Computed values

gas-phase reaction HfCp2Me2 + HF → HfCp2MeF + CH4 by transition-state theory on ωB97M-V//PBE0-D3(BJ) (remark: not checked against measurements; the reactants first form a complex; the barrier from the reactants' complex may be much higher) => log10 of the rate per molecule in s⁻¹ at a co-reactant partial pressure of 100 Pa and 200 °C 2.1, log10 of the rate per molecule in s⁻¹ at a co-reactant partial pressure of 100 Pa and 300 °C 2.1, log10 of the rate per molecule in s⁻¹ at a co-reactant partial pressure of 100 Pa and 400 °C 2.2
gas-phase reaction Zn(NEt2)2 + H2O → Zn(NEt2)(OH) + HNEt2 by transition-state theory on PBE0-D3(BJ) (remark: not checked against measurements; the saddle lies below the separated products; the reactants first form a complex; the barrier from the reactants' complex may be much higher) => log10 of the rate per molecule in s⁻¹ at a co-reactant partial pressure of 100 Pa and 200 °C 5.1, log10 of the rate per molecule in s⁻¹ at a co-reactant partial pressure of 100 Pa and 300 °C 4.6, log10 of the rate per molecule in s⁻¹ at a co-reactant partial pressure of 100 Pa and 400 °C 4.4
the gas-phase reaction Rh(acac)3 + NH3 → Rh(NH2)(acac)2 + Hacac, acac: acetylacetonato by transition-state theory on ωB97M-V//PBE0-D3(BJ) (remark: not checked against measurements; the saddle lies below the separated products; a lower saddle may have been missed; the barrier from the reactants' complex may be much higher) => log10 of the rate per molecule in s⁻¹ at a co-reactant partial pressure of 100 Pa and 200 °C -8.6, log10 of the rate per molecule in s⁻¹ at a co-reactant partial pressure of 100 Pa and 300 °C -6.5, log10 of the rate per molecule in s⁻¹ at a co-reactant partial pressure of 100 Pa and 400 °C -5.0
gas-phase reaction GeBr4 + H2S → GeBr3(SH) + HBr by transition-state theory on ωB97M(2)//PBE0-D3(BJ) (remark: not checked against measurements; the barrier from the reactants' complex may be much higher) => log10 of the rate per molecule in s⁻¹ at a co-reactant partial pressure of 100 Pa and 200 °C -12.4, log10 of the rate per molecule in s⁻¹ at a co-reactant partial pressure of 100 Pa and 300 °C -9.7, log10 of the rate per molecule in s⁻¹ at a co-reactant partial pressure of 100 Pa and 400 °C -7.7
gas-phase reaction Hf(MeCp)2Me(OMe) + NH3 → Hf(MeCp)2(NH2)(OMe) + CH4 by transition-state theory on ωB97M-V//PBE0-D3(BJ) (remark: not checked against measurements; the barrier from the reactants' complex may be much higher) => log10 of the rate per molecule in s⁻¹ at a co-reactant partial pressure of 100 Pa and 200 °C -9.7, log10 of the rate per molecule in s⁻¹ at a co-reactant partial pressure of 100 Pa and 300 °C -7.6, log10 of the rate per molecule in s⁻¹ at a co-reactant partial pressure of 100 Pa and 400 °C -6.2
gas-phase reaction Rh(acac)3 + HF → RhF(acac)2 + Hacac, acac: acetylacetonato by transition-state theory on PBE0-D3(BJ) (remark: not checked against measurements; the saddle lies below the separated products; the barrier from the reactants' complex may be much higher) => log10 of the rate per molecule in s⁻¹ at a co-reactant partial pressure of 100 Pa and 200 °C -7.4, log10 of the rate per molecule in s⁻¹ at a co-reactant partial pressure of 100 Pa and 300 °C -5.5, log10 of the rate per molecule in s⁻¹ at a co-reactant partial pressure of 100 Pa and 400 °C -4.2
gas-phase reaction Ru(thd)2(CO)2 + NH3 → Ru(NH2)(thd)(CO)2 + Hthd, thd: 2,2,6,6-tetramethyl-3,5-heptanedionato by transition-state theory on r2SCAN-D4//PBE0-D3(BJ) (remark: not checked against measurements; the saddle lies below the separated products; the barrier from the reactants' complex may be much higher) => log10 of the rate per molecule in s⁻¹ at a co-reactant partial pressure of 100 Pa and 200 °C -13.3, log10 of the rate per molecule in s⁻¹ at a co-reactant partial pressure of 100 Pa and 300 °C -10.6, log10 of the rate per molecule in s⁻¹ at a co-reactant partial pressure of 100 Pa and 400 °C -8.7
gas-phase reaction Mo(NtBu)2(NMe2)2 + NH3 → Mo(NtBu)2(NH2)(NMe2) + HNMe2 by transition-state theory on ωB97M-V//PBE0-D3(BJ) (remark: not checked against measurements; the barrier from the reactants' complex may be much higher) => log10 of the rate per molecule in s⁻¹ at a co-reactant partial pressure of 100 Pa and 200 °C -3.9, log10 of the rate per molecule in s⁻¹ at a co-reactant partial pressure of 100 Pa and 300 °C -2.9, log10 of the rate per molecule in s⁻¹ at a co-reactant partial pressure of 100 Pa and 400 °C -2.1
the gas-phase reaction LaMe3 + NH3 → LaMe2(NH2) + CH4 by transition-state theory on r2SCAN-D4//PBE0-D3(BJ) (remark: not checked against measurements; the reactants first form a complex; the barrier from the reactants' complex may be much higher; at the collision or kT/h limit) => log10 of the rate per molecule in s⁻¹ at a co-reactant partial pressure of 100 Pa and 200 °C 7.0, log10 of the rate per molecule in s⁻¹ at a co-reactant partial pressure of 100 Pa and 300 °C 6.9
gas-phase reaction ZnI2 + HF → ZnFI + HI by transition-state theory on r2SCAN-D4//PBE0-D3(BJ) (remark: not checked against measurements; the saddle lies below the separated products; the barrier from the reactants' complex may be much higher) => log10 of the rate per molecule in s⁻¹ at a co-reactant partial pressure of 100 Pa and 200 °C -1.1, log10 of the rate per molecule in s⁻¹ at a co-reactant partial pressure of 100 Pa and 300 °C -0.1, log10 of the rate per molecule in s⁻¹ at a co-reactant partial pressure of 100 Pa and 400 °C 0.6
gas-phase reaction SiMe3Cl + HF → SiMe3F + HCl by transition-state theory on CCSD(T)//PBE0-D3(BJ) (remark: not checked against measurements; the barrier from the reactants' complex may be much higher) => log10 of the rate per molecule in s⁻¹ at a co-reactant partial pressure of 100 Pa and 200 °C -10.3, log10 of the rate per molecule in s⁻¹ at a co-reactant partial pressure of 100 Pa and 300 °C -8.0, log10 of the rate per molecule in s⁻¹ at a co-reactant partial pressure of 100 Pa and 400 °C -6.4
gas-phase reaction RhF3 + H2 → RhHF2 + HF by transition-state theory on ωB97M(2)//PBE0-D3(BJ) (remark: not checked against measurements; oxidative addition wasn't searched) => log10 of the rate per molecule in s⁻¹ at a co-reactant partial pressure of 100 Pa and 200 °C 0.2, log10 of the rate per molecule in s⁻¹ at a co-reactant partial pressure of 100 Pa and 300 °C 0.9, log10 of the rate per molecule in s⁻¹ at a co-reactant partial pressure of 100 Pa and 400 °C 1.3
gas-phase reaction WO2Cl2 + SiH4 → WO2HCl + SiH3Cl by transition-state theory on ωB97M(2)//PBE0-D3(BJ) (remark: not checked against measurements) => log10 of the rate per molecule in s⁻¹ at a co-reactant partial pressure of 100 Pa and 200 °C -8.8, log10 of the rate per molecule in s⁻¹ at a co-reactant partial pressure of 100 Pa and 300 °C -6.7, log10 of the rate per molecule in s⁻¹ at a co-reactant partial pressure of 100 Pa and 400 °C -5.3
the gas-phase reaction Zn(OtBu)2 + NH3 → Zn(NH2)(OtBu) + tBuOH by transition-state theory on ωB97M(2)//PBE0-D3(BJ) (remark: not checked against measurements; the saddle lies below the separated products; the reactants first form a complex; the barrier from the reactants' complex may be much higher) => log10 of the rate per molecule in s⁻¹ at a co-reactant partial pressure of 100 Pa and 200 °C 1.7, log10 of the rate per molecule in s⁻¹ at a co-reactant partial pressure of 100 Pa and 300 °C 1.8, log10 of the rate per molecule in s⁻¹ at a co-reactant partial pressure of 100 Pa and 400 °C 1.8
gas-phase reaction MoF5 + NH3 → MoF4(NH2) + HF by transition-state theory on PBE0-D3(BJ) (remark: not checked against measurements; the reactants first form a complex; the barrier from the reactants' complex may be much higher) => log10 of the rate per molecule in s⁻¹ at a co-reactant partial pressure of 100 Pa and 200 °C 2.4, log10 of the rate per molecule in s⁻¹ at a co-reactant partial pressure of 100 Pa and 300 °C 2.3, log10 of the rate per molecule in s⁻¹ at a co-reactant partial pressure of 100 Pa and 400 °C 2.3
gas-phase reaction SiMe3(OEt) + H2O → SiMe2(OH)(OEt) + CH4 by transition-state theory on CCSD(T)//PBE0-D3(BJ) (remark: not checked against measurements; the barrier from the reactants' complex may be much higher) => log10 of the rate per molecule in s⁻¹ at a co-reactant partial pressure of 100 Pa and 200 °C -18.9, log10 of the rate per molecule in s⁻¹ at a co-reactant partial pressure of 100 Pa and 300 °C -15.2, log10 of the rate per molecule in s⁻¹ at a co-reactant partial pressure of 100 Pa and 400 °C -12.6
gas-phase reaction RuCp2 + H2 → RuCpH + CpH by transition-state theory on ωB97M-V//PBE0-D3(BJ) (remark: not checked against measurements; the saddle lies below the separated products; oxidative addition wasn't searched) => log10 of the rate per molecule in s⁻¹ at a co-reactant partial pressure of 100 Pa and 200 °C -27.4, log10 of the rate per molecule in s⁻¹ at a co-reactant partial pressure of 100 Pa and 300 °C -20.6, log10 of the rate per molecule in s⁻¹ at a co-reactant partial pressure of 100 Pa and 400 °C -15.9
gas-phase reaction Ni(MeCp)2 + NH3 → Ni(MeCp)(NH2) + MeCpH by transition-state theory on PBE0-D3(BJ) (remark: not checked against measurements; the barrier from the reactants' complex may be much higher) => log10 of the rate per molecule in s⁻¹ at a co-reactant partial pressure of 100 Pa and 200 °C -11.3, log10 of the rate per molecule in s⁻¹ at a co-reactant partial pressure of 100 Pa and 300 °C -8.9, log10 of the rate per molecule in s⁻¹ at a co-reactant partial pressure of 100 Pa and 400 °C -7.3
gas-phase reaction SiH2Me2 + NH3 → SiHMe2(NH2) + H2 by transition-state theory on r2SCAN-D4//PBE0-D3(BJ) (remark: not checked against measurements; the barrier from the reactants' complex may be much higher) => log10 of the rate per molecule in s⁻¹ at a co-reactant partial pressure of 100 Pa and 200 °C -14.3, log10 of the rate per molecule in s⁻¹ at a co-reactant partial pressure of 100 Pa and 300 °C -11.3, log10 of the rate per molecule in s⁻¹ at a co-reactant partial pressure of 100 Pa and 400 °C -9.2
gas-phase reaction Zr(OEt)4 + H2S → Zr(OEt)3(SH) + EtOH by transition-state theory on r2SCAN-D4//PBE0-D3(BJ) (remark: not checked against measurements; the saddle lies below the separated products; the barrier from the reactants' complex may be much higher) => log10 of the rate per molecule in s⁻¹ at a co-reactant partial pressure of 100 Pa and 200 °C 2.2, log10 of the rate per molecule in s⁻¹ at a co-reactant partial pressure of 100 Pa and 300 °C 2.1, log10 of the rate per molecule in s⁻¹ at a co-reactant partial pressure of 100 Pa and 400 °C 2.2
gas-phase reaction Ge(dmap)2 + H2O → Ge(OH)(dmap) + Hdmap, dmap: 1-dimethylamino-2-propoxo by transition-state theory on PBE0-D3(BJ) (remark: not checked against measurements; the barrier from the reactants' complex may be much higher) => log10 of the rate per molecule in s⁻¹ at a co-reactant partial pressure of 100 Pa and 200 °C -3.1, log10 of the rate per molecule in s⁻¹ at a co-reactant partial pressure of 100 Pa and 300 °C -2.2, log10 of the rate per molecule in s⁻¹ at a co-reactant partial pressure of 100 Pa and 400 °C -1.6
gas-phase reaction BH3 + NH3 → BH2(NH2) + H2 by transition-state theory on PBE0-D3(BJ) (remark: not checked against measurements; the barrier from the reactants' complex may be much higher) => log10 of the rate per molecule in s⁻¹ at a co-reactant partial pressure of 100 Pa and 200 °C 2.2, log10 of the rate per molecule in s⁻¹ at a co-reactant partial pressure of 100 Pa and 300 °C 2.4, log10 of the rate per molecule in s⁻¹ at a co-reactant partial pressure of 100 Pa and 400 °C 2.5
the gas-phase reaction TaBr5 + H2 → TaHBr4 + HBr by transition-state theory on ωB97M-V//PBE0-D3(BJ) (remark: not checked against measurements) => log10 of the rate per molecule in s⁻¹ at a co-reactant partial pressure of 100 Pa and 200 °C -7.8, log10 of the rate per molecule in s⁻¹ at a co-reactant partial pressure of 100 Pa and 300 °C -5.8, log10 of the rate per molecule in s⁻¹ at a co-reactant partial pressure of 100 Pa and 400 °C -4.3
gas-phase reaction Bi(OtBu)3 + H2O → Bi(OH)(OtBu)2 + tBuOH by transition-state theory on ωB97M-V//PBE0-D3(BJ) (remark: not checked against measurements; the barrier from the reactants' complex may be much higher) => log10 of the rate per molecule in s⁻¹ at a co-reactant partial pressure of 100 Pa and 200 °C -1.0, log10 of the rate per molecule in s⁻¹ at a co-reactant partial pressure of 100 Pa and 300 °C -0.5, log10 of the rate per molecule in s⁻¹ at a co-reactant partial pressure of 100 Pa and 400 °C -0.2